Calculated properties

Crystal  Case  Method  Remark  Result
ferroelectric orthorhombic hafnium dioxide  In<sub>Hf</sub>, charge +1, spin 1, about C1 symmetry, nucleus: O with 3 Hf at 2.04 to 2.25 Å, 2.42 Å from the atom with the most spin  DFT-HSE06  a lower, rearranged state exists; the electron may be partly the host's own  isotropic ¹⁷O hyperfine coupling a -15.4 MHz; axial ¹⁷O hyperfine coupling b (A∥ = a + 2b) -16.8 MHz; quadrupole coupling eQVzz/h of ¹⁷O -3.50 MHz; field-gradient asymmetry η 0.65; net spin on the atom (in its Voronoi cell) 0.203 electrons; net s spin on the atom (in its PAW sphere) 0.005 electrons
alpha-aluminium oxide  Ni<sub>i</sub>, charge -1, spin 1/2, about C1 symmetry, nucleus: O with 4 Al at 1.79 to 2.15 Å, 2.72 Å from the atom with the most spin  DD-PBE0 on HSE06 geometries  this charge is never the stable one  isotropic ¹⁷O hyperfine coupling a -87.5 MHz; axial ¹⁷O hyperfine coupling b (A∥ = a + 2b) -3.96 MHz; quadrupole coupling eQVzz/h of ¹⁷O 1.56 MHz; net spin on the atom (in its Voronoi cell) 0.034 electrons
m-zirconium oxide  Ta<sub>Zr</sub>–V<sub>O</sub> center, charge 0, spin 1/2, on the O site with 4 Zr at a mean 2.21 Å, about C1 symmetry, nucleus: O with 3 Zr at 2.16 to 2.27 Å and 1 Ta at 2.22 Å, 2.22 Å from the atom with the most spin  PBEsol on HSE06 geometries  -  isotropic ¹⁷O hyperfine coupling a 1.05 MHz; axial ¹⁷O hyperfine coupling b (A∥ = a + 2b) -2.47 MHz; quadrupole coupling eQVzz/h of ¹⁷O -1.40 MHz; net spin on the atom (in its Voronoi cell) 0.034 electrons